* copper cadmium tin sulphide (space group Aem2): DFT-PBEsol formation energy per atom -0.38 eV per atom
* Sn₂CuTe₃ (space group Immm): PET-OMat-S (machine-learned potential) arithmetic mean of the Voigt and Reuss shear moduli 16.53 GPa, VRH-averaged elastic modulus E 44.57 GPa, Poisson's ratio (Voigt–Reuss–Hill average) 0.348, longitudinal wave speed c_L in a polycrystal 3.241 km s⁻¹, transverse elastic wave velocity in the polycrystal 1.566 km s⁻¹, Θ_D (elastic) 172.4 K
* AlGa₂N₂As (space group Imm2): MACE-MPA-0 (machine-learned potential) (remark: doubtful: it relaxed to a cell whose proportions differ from the given one's by over 8%) bulk modulus B 98 GPa
* LuNbO4 (space group P2/c): MACE-MPA-0 (machine-learned potential) bulk modulus B 148 GPa